## InCd$_2$CuS$_4$ [I$\bar{4}$2m]
SevenNet-0 (machine-learned potential) results
remark: without LO-TO splitting
maximum zone-center phonon frequency (no LO-TO splitting): 273 1/cm